## an O vacancy with added S near the interface of amorphous Al2O3 on amorphous InGa3Zn2O8, 0.7 Å into the amorphous Al2O3 from interface 1
hybrid DFT (HSE06) results
remark: one site in one model; one charge is only metastable; the passivant doesn't stay bonded at the defect; includes a wider rearrangement of the stack; an unsure charge correction; its depth differs with its charge; this method missed its lab check
thermodynamic transition level ε(+6/+5) relative to the valence band maximum of amorphous InGa3Zn2O8: 2.97 eV

## interstitial O near the interface of amorphous HfO2 on amorphous InGa3Zn2O8, 2.5 Å into the amorphous HfO2 from interface 1, bonded to 2 Hf + 1 O at charge +2, bonded to 3 Hf + 1 Zn at charge -2
HISS results
remark: one site in one model; a metastable level in HSE06; the defect moves or rebonds away from this site; the same calculation in HSE06 missed its lab check
thermodynamic transition level ε(+1/0) relative to the valence band maximum of amorphous InGa3Zn2O8: 1.49 eV
thermodynamic transition level ε(0/-1) relative to the valence band maximum of amorphous InGa3Zn2O8: 3.47 eV